Calculated properties

r2SCAN + spin-orbit coupling gives NiPt9Sn2 [P4/mmm, #123] a magnetocrystalline anisotropy constant of 1.32 MJ/m³, a magnetocrystalline anisotropy energy of 1.6 meV per magnetic atom and a μ₀M_spin of 0.14 T.